First-principles data

Task: estimate the OFR2 result for a barium substitutional on francium in FrNa2Cu3P2 (space group R-3m) (1 in 4) (remark: doubtful: it includes the strain energy of another functional's geometry).
Answer: substitutional energy -0.68 eV

Task: estimate the DFT-HSE06 result for a cadmium substitutional on gallium in In2GaSb3 (space group P21) (1 in 4) (remark: doubtful: it includes the strain energy of another functional's geometry).
Answer: substitutional energy 0.74 eV

Task: estimate the DFT-r2SCAN result for Cd substituting for Ca (18-fold site) in Ca3Pt4Zn7 (space group P-1) (1 in 6).
Answer: substitutional energy 1.80 eV

Q: What does SevenNet-0+D3(BJ) (machine-learned potential) give for a selenium substitutional on oxygen (4-fold site) in perovskite LaScO3 (1 in 24)?
A: The substitutional energy is 4.69 eV.

Task: estimate the DFT (LDA) result for a thallium substitutional on tin (site 1 of 5) in Sn5Ge2Si5 (space group P1) (1 in 10) (remark: doubtful: it includes the strain energy of another functional's geometry).
Answer: substitutional energy 0.84 eV

Q: What does DFT-r2SCAN give for a vanadium substitutional on iron in L10 NiFe (1 in 16) (remark: doubtful)?
A: The substitutional energy is -0.14 eV.

Task: estimate the r2SCAN+rVV10 result for a zinc substitutional on aluminum (site 2 of 2) in TaCo4Al3 (space group I4/mmm) (1 in 12) (remark: doubtful).
Answer: substitutional energy 1.33 eV

Q: What does DFT-HSE06 give for a bromine substitutional on selenium in MgCdZn2Se4 (space group I-42m) (1 in 16) (remark: doubtful: it includes the strain energy of another functional's geometry)?
A: The substitutional energy is 1.56 eV.

Q: What does optPBE-vdW give for a boron substitutional on selenium in a sheet of Pd2Te2SeS (1 in 4) (remark: doubtful: it includes the strain energy of another functional's geometry)?
A: The substitutional energy is 2.47 eV.

Task: estimate the DFT-r2SCAN result for a platinum substitutional on cobalt (site 1 of 3) in Co5Ni3 (space group Cmmm) (1 in 20).
Answer: substitutional energy -0.24 eV

Task: estimate the DFT-PBEsol result for a copper substitutional on cadmium (site 2 of 3) in MgCd7O8 (space group P3m1) (1 in 21).
Answer: substitutional energy 1.75 eV

Task: estimate the r2SCAN+rVV10 result for a rhenium substitutional on lead in tetragonal PbTiO3 (space group P4mm) (1 in 8) (remark: doubtful: it includes the strain energy of another functional's geometry).
Answer: substitutional energy 4.02 eV

Q: What does DFT-PBEsol give for a bromine substitutional on selenium in MgZnSeTe (space group R3m) (1 in 16) (remark: doubtful)?
A: The substitutional energy is 1.18 eV.

Q: What does SG4 give for a silicon substitutional on germanium in Ca3PdAl3Ge2 (space group P31m) (1 in 6) (remark: doubtful: it includes the strain energy of another functional's geometry)?
A: The substitutional energy is 0.30 eV.

Task: estimate the N12 result for a bismuth substitutional on cadmium in Cd2HgO3 (space group R-3m) (1 in 8).
Answer: substitutional energy -0.07 eV

Q: What does r2SCAN+D3(BJ) give for a tin substitutional on tellurium in Ga2S2Te (space group I41md) (1 in 6) (remark: doubtful: it includes the strain energy of another functional's geometry)?
A: The substitutional energy is 1.89 eV.

Task: estimate the DFT-r2SCAN result for an indium substitutional on aluminum (site 1 of 5) in NiAg4Al5 (space group Pm) (1 in 20).
Answer: substitutional energy 0.45 eV

Task: estimate the DFT (LDA) result for a silicon substitutional on arsenic (site 1 of 4) in Ga7AlAs8 (space group Cmm2) (1 in 16) (remark: doubtful: it includes the strain energy of another functional's geometry).
Answer: substitutional energy 1.21 eV

Q: What does PET-OMat-S (machine-learned potential) give for a niobium substitutional on tungsten in a sheet of WMoTe4 (1 in 6)?
A: The substitutional energy is -1.26 eV.

Q: What does PET-OMat-S (machine-learned potential) give for a vanadium substitutional on zirconium (next to 12 Al, 3 Y and 1 Zr) in YZr3Al8 (space group P3m1) (1 in 9)?
A: The substitutional energy is 1.61 eV.

Task: estimate the DFT-HSE06 result for an aluminum substitutional on silicon (5-fold site) in LaFeSi2 (space group Cmcm) (1 in 16) (remark: doubtful: it includes the strain energy of another functional's geometry).
Answer: substitutional energy 1.24 eV

Q: What does r2SCAN+SOC give for a hafnium substitutional on bismuth in GeBi2Te4 (space group R-3m) (1 in 8) (remark: doubtful: it includes the strain energy of another functional's geometry)?
A: The substitutional energy is -1.80 eV.

Q: What does DFT-r2SCAN give for a cesium substitutional on potassium (next to 4 F and 2 H) in K2HF (space group P4/mmm) (1 in 16)?
A: The substitutional energy is 0.29 eV.

Task: estimate the DFT-r2SCAN result for a magnesium substitutional on cadmium in chalcopyrite CdSnAs2 (1 in 8).
Answer: substitutional energy -0.86 eV